Calculations on the (10-10) surface of wurtzite AlP [P63mc] (6.7 Å film) with r2SCAN+rVV10 yield an E_vac − E_VBM of 5.99 eV.
Calculations on a two-dimensional (2D) nanosheet of Sn₂SSe₃ with r2SCAN (remark: doubtful) yield an E_vac − E_VBM of 6.30 eV.
With r2SCAN, we obtain for the AlGa₃As₄(112̄0) surface [P3m1] (film thickness 8.0 Å) an E_vac − E_VBM of 5.53 eV.
Calculations on the Al₂PAs(112̄0) surface [R3m] (film thickness 6.0 Å) with LDA yield an E_vac − E_VBM of 5.63 eV.
Calculations on a thin film exposing the (101̄0) face of aluminum arsenide (around 14 Å in thickness) with PBE yield an E_vac − E_VBM of 5.18 eV.
With HSE06, we obtain for a two-dimensional (2D) nanosheet of BiSbSTe₂ an E_vac − E_VBM of 5.40 eV.
Calculations on the Ge₃SSeTe(112̄0) surface [P3m1] (film thickness 7.9 Å) with PBEsol yield an E_vac − E_VBM of 4.76 eV.
With PBEsol, we obtain for the (100) surface of Sr2ZrTiO6 [I4/m] (11.2 Å film) an E_vac − E_VBM of 6.17 eV.
Calculations on the rock-salt magnesium selenide(110) surface (film thickness 9.7 Å) with PBEsol yield an E_vac − E_VBM of 4.80 eV.
With HSE06, we obtain for the InScN₂(110) surface [P4/mmm] (film thickness 4.6 Å) an E_vac − E_VBM of 4.20 eV.
Calculations on the niobium pentoxide(010) surface [Pmmn] (film thickness 6.4 Å) with PBEsol yield an E_vac − E_VBM of 5.85 eV. Experiment gives Nb2O5 (phase not stated) an ionisation energy of 7.79 eV.
With PBEsol, we obtain for the Al₂B₃N₅(100) surface [C2] (film thickness 6.3 Å) an E_vac − E_VBM of 5.77 eV.
With LDA, we obtain for a two-dimensional (2D) nanosheet of 2H-WSSe [P6₃mc] (1L) (remark: doubtful) an E_vac − E_VBM of 5.37 eV.
With PBE+D3(BJ), we obtain for a sheet of SnSSe [P3m1] (4 layers) (remark: doubtful) an E_vac − E_VBM of 6.30 eV.
Calculations on the (100) surface of ZrO2 [Pca21] (10.5 Å film) with PBEsol yield an E_vac − E_VBM of 7.35 eV.
Calculations on the cubic rubidium selenide(110) surface (film thickness 23.0 Å) with r2SCAN yield an E_vac − E_VBM of 3.48 eV.
Calculations on the (001) surface of PbI2 [P42/mnm] (9.5 Å film) with HSE06@PBE yield an E_vac − E_VBM of 6.34 eV.
Calculations on the Zn₃CdMgSe₅(112̄0) surface [R3m] (film thickness 8.2 Å) with WC yield an E_vac − E_VBM of 5.83 eV.
With PBE0@PBE, we obtain for the (010) surface of Ta2O5 [Cmmm] (13.0 Å film) an E_vac − E_VBM of 7.18 eV.
Calculations on the (11-20) surface of Al2GaP2As [P3m1] (5.9 Å film) with PBE0@PBE yield an E_vac − E_VBM of 6.28 eV.
Calculations on the SnSi₃(100) surface [Pmma] (4.0-Å-thick slab passivated with hydrogen) with LDA yield an E_vac − E_VBM of 4.84 eV.
With HSE06@PBE, we obtain for a two-dimensional (2D) nanosheet of In₃Se₂S [Cm] (1L) an E_vac − E_VBM of 6.56 eV.
Calculations on the SnGeO₄(100) surface [P4̄2₁m] (film thickness 6.9 Å) with PBEsol yield an E_vac − E_VBM of 8.07 eV.
Calculations on a sheet of SnGeBr2I2 [P2/m] (1 layer) with HSE06@PBE yield an E_vac − E_VBM of 6.35 eV.
Calculations on a sheet of BiSbTe3 [R3m] (2 layers) with HSE06@PBE (remark: doubtful) yield an E_vac − E_VBM of 4.90 eV.
With PBEsol, we obtain for the chalcopyrite SnMgP₂(110) surface (film thickness 8.4 Å) an E_vac − E_VBM of 5.30 eV.
With PBE+D3(BJ), we obtain for a two-dimensional (2D) nanosheet of Sb₄AsTe₄Br (remark: doubtful) an E_vac − E_VBM of 5.22 eV.
With LDA, we obtain for the hexagonal zinc selenide(101̄0) surface (film thickness 3.5 Å) an E_vac − E_VBM of 5.98 eV. In experiments on ZnSe (F-43m), the ionisation energy is 6.7 eV (approximate).
With PBE, we obtain for the (11-20) surface of Ga2Al2Sb3As [R3m] (10.8 Å film) an E_vac − E_VBM of 4.76 eV.
With r2SCAN, we obtain for a two-dimensional (2D) nanosheet of PtSSe [P2₁/m] (1L) an E_vac − E_VBM of 6.17 eV.
Calculations on the magnesium phosphide(112̄0) surface [P3̄m1] (film thickness 8.3 Å) with r2SCAN yield an E_vac − E_VBM of 4.51 eV.
Calculations on the GaInNAs(112̄0) surface [P3m1] (film thickness 3.7 Å) with revPBE+D3(BJ) yield an E_vac − E_VBM of 5.04 eV.